According to HSE06 on r²SCAN geometries, a Zn atom (bonded to 5 O; to 4 O without the defect; 2.76 Å from the defect) at interstitial H (charge -1; as a hydroxyl; nearest metals Zn at 2.0 Å, Zn at 2.3 Å, Zn at 2.5 Å, Zn at 2.5 Å and Zn at 2.8 Å) in indium zinc oxide (amorphous, 1 In per 5 Zn) (remark: such values missed their lab check; a learned potential made the glass; it may ionize in a larger cell; metals trap two of the electrons, and in HSE06 such forms are almost never as stable as charge +1) has a quadrupole coupling C_Q of ⁶⁷Zn of 17.1 MHz.
According to r²SCAN + T-matrix and Boltzmann transport, Ta_{C} in 4H-SiC (P63mc, hexagonal) (polytype 4H, site C(k), defect charge +2, unpaired electrons: 1, Ta off-site after relaxation, defect density 1e20 cm^-3, scattering by free carriers excluded) (remark: this method missed its lab check on dopants that give free carriers; the defect's scattering is probably a little low; leaves out scattering by the defect's spin or reorientation) has a lattice thermal conductivity at 300 K (perpendicular to c) of 95.3 W/(m K) and a lattice thermal conductivity at 300 K (along c) of 90.7 W/(m K).
According to HSE06 on r²SCAN geometries, SnO2 (P42/mnm, tetragonal) (rutile-type structure, shear on (110) along [001], other stresses relaxed) (remark: on a coarse k-mesh that may miss the band edges) has a band gap (at r2SCAN's highest stress) of 2.11 eV.
According to r²SCAN ΔSCF on r²SCAN+rVV10 geometries, a C atom (in C10H25HfN2O; bonded to 3 H and C; one of 5 alike) of the adsorbed product of the step O-Hf(NEtMe)3* + tBuOH → O-Hf(NEtMe)2(OtBu)* + HNEtMe (earlier: Hf(NEtMe)4 binds at O-H and loses NEtMe as HNEtMe) on SiO2(101) (α-cristobalite, single SiOH: 4.9 nm⁻²) (areal coverage of 0.61 per square nanometer) (remark: not checked against measurements; the product may have lower forms) has a core-level C 1s binding-energy shift (relative to C bonded to 3 H and C in gaseous tBuOH) of -0.55 eV and an initial-state part of the C 1s shift (relative to C bonded to 3 H and C in gaseous tBuOH) of 0.26 eV.
According to LDA, polar orthorhombic (Pca21) Hf0.5Zr0.5O2 with Sr on 3.12% of the cation sites and W on 3.12% of the cation sites (zero stress, single Hf15Zr15SrWO64 SQS, homogeneous polarization switching via Pbcm, O ions crossing the cation planes) (remark: not checked against measurements) has a switching barrier of 140.1 meV per formula unit, an energy of the reversed state relative to the start, with the dopants left in place of 1.2 meV per formula unit and a spontaneous polarization (half the charge switched along c) of 67.0 μC/cm².
At the RPBE ΔSCF on r²SCAN+rVV10 geometries level, a C atom (in C8H21N2Si; bonded to N and 3 C; one of 2 alike) of reacted SiH2(NHtBu)2 (split into C8H21N2Si (on Mo) and H (on Mo)) on bare Mo(110) (coverage 0.65 per nm²) (remark: not checked against measurements; other products may be lower) shows a core-level C 1s binding-energy shift (relative to C bonded to N and 3 C in gaseous SiH2(NHtBu)2, after adding the adsorbate-free surface's work function) of -0.57 eV.
At the rev-vdW-DF2//r²SCAN+rVV10 level, SiMe3(NMe2) adsorbed on graphite(0001) (molecularly adsorbed at 0.77 per nm²) (remark: not checked against measurements) shows an adsorption energy (negative if bound) of -0.56 eV.
At the ωB97M-V with measured sublimation enthalpies level, the reaction Pt(CH3)2(CO)2(g) + HCOOH(g) → Pt(s) + CO2(g) + 2 CO(g) + 2 CH4(g) (remark: this method missed its lab check) shows a reaction enthalpy at 298 K of -1.90 eV.
At the HSE06 level, a N_{O}-N_{O} pair in alpha-quartz GeO2 (P3121, trigonal) (charge -1, spin 1/2, about C1 symmetry, nucleus: Ge with 1 N at 1.75 Å and 3 O at 1.77 to 1.79 Å, 4.39 Å from the atom with the most spin) (remark: this charge is never the stable one; the isotropic part lacks core polarization) shows a principal ⁷³Ge hyperfine value (smallest in size) of -10.8 MHz, a principal ⁷³Ge hyperfine value (middle in size) of -10.8 MHz and a principal ⁷³Ge hyperfine value (largest in size) of -13.2 MHz.
According to r2SCAN, an In atom (with a share of the trapped electrons; neighbours O at 2.07, 2.15, 2.31 and 2.58 Å; nearest metal In at 2.67 Å; 2.65 Å from the defect) at interstitial H (charge -1; as a hydroxyl; nearest metals In at 2.6 Å, Zn at 2.6 Å, In at 2.6 Å, In at 2.9 Å and Zn at 2.9 Å) in indium zinc oxide (amorphous, 1 In per 1 Zn) (remark: not checked against measurements; a learned potential made the glass; metals trap two of the electrons, and in HSE06 such forms are almost never as stable as charge +1; includes a lasting rearrangement of the glass; without the cell's charged background, about 0.2 eV higher per unit of positive charge; with the core hole its sign may differ) has an initial-state In 1s binding-energy shift (relative to its element's mean in the defect-free film) of 0.50 eV and an initial-state In 1s binding-energy shift (relative to the same atom without the defect) of 0.43 eV.
According to LAK on r²SCAN geometries, a Zn atom (bonded to 4 O; 3.19 Å from the defect) at interstitial H (charge -1; as H on metal; nearest metals Zn at 1.8 Å, In at 2.0 Å, Zn at 2.8 Å, Zn at 3.0 Å and In at 3.0 Å) in amorphous In-Zn oxide (In:Zn = 1:2) (remark: such values missed their lab check; a learned potential made the glass; usually not the lowest form at this charge) has a quadrupole coupling C_Q of ⁶⁷Zn of 18.9 MHz.
At the optB88-vdW on rev-vdW-DF2 geometries level, an ordered monolayer of the amine C4H11N (R-NH2 → RNH2*, R = butyl) on bare tetragonal SrTiO3(001), TiO2-ended (4.95 molecules/nm², 3 per cell) (remark: this kind of calculation missed its lab check; such changes were mostly too negative) shows a change in work function on coating (the step in the vacuum level, with no band bending) of -2.86 eV.
According to PBE0-D3(BJ)/SMD//B3LYP-D4 with no outer waters, complex formation in water (C6H6O2 + [Ge(C6H4O2)(OH)4]²⁻ → [Ge(C6H4O2)2(OH)2]²⁻ + 2 H2O) (ligand, in any protonation state: catecholate) (remark: not checked against measurements, and ωB97M-V/SMD's mean absolute error on binding constants is 9.3 log units) has a log10 of the equilibrium constant at 25 °C of 11.4.
At the PBEsol ΔSCF on r²SCAN geometries level, an O atom (bonded to 2 Ta at 1.90 to 2.05 Å with an angle of 130°; 1.8 Å from the defect's centre; 3.2 Å into the amorphous Ta2O5 from the electrode's outer plane) at an O vacancy (1.9 Å into the amorphous Ta2O5 from the electrode's outer plane) in a stack of TiN(001)/a-Ta2O5/TiN(001) (+5.2 O/nm²) (remark: atoms' shifts narrowly missed their lab check; one small model of the interface; a lower structure may be missing) shows a core-level O 1s binding-energy shift (relative to the same atom without the defect) of 0.45 eV, an initial-state part of the O 1s shift (relative to the same atom without the defect) of 0.38 eV and a final-state (screening) part of the O 1s shift (relative to the same atom without the defect) of 0.07 eV.
At the G0W0@r²SCAN + r²SCAN relaxation energies level, bismuth substituting for aluminum in normal spinel magnesium aluminate (remark: spin-orbit coupling matters here, and is left out; an unsure finite-size correction; the host's gap may be too narrow; not converged with the cell's size; not checked against measurements) shows a transition level above valence band (+2/+1) of 2.98 eV and a transition level above valence band (-2/-3) of 7.60 eV.
According to HSE06, a Zr_{Al}-Y_{Al} pair in corundum (Al2O3) (lowest-energy configuration for each charge state) (remark: the supercell may bias an open shell's anisotropy; not checked against measurements) has a change in formation energy at a hydrostatic volume change of -1.5% (charge 0) of 628 meV, a change in formation energy at a hydrostatic volume change of +1.5% (charge 0) of -609 meV, a change in formation energy at -2% biaxial strain in the (001) plane (charge 0) of 1649 meV, a change in formation energy at +2% biaxial strain in the (001) plane (charge 0) of -1559 meV, a change in formation energy at -1% strain under uniaxial stress along [100] in the most favourable orientation (charge 0) of 281 meV and a change in formation energy at +1% strain under uniaxial stress along [100] in the most favourable orientation (charge 0) of -281 meV.